Calculated properties

compound; case; theory; remark; minimum bond distance r_min(Al–N) [Å]; distance from Al to its farthest bonded N neighbor [Å]; substrate–adsorbate bond distance d(Al–Cl) [Å]
bare AlN(101̄0) surface; "surface Al atom (bonded to 3 N, and to Cl of the adsorbate; level with the adsorbate-free surface's top heavy atom; one of 2 alike) beside intact adsorbed AlCl3, coverage 1.08 per nm²"; r2SCAN+rVV10; at best metastable, as a reacted form is lower; 1.79; 1.90; 2.34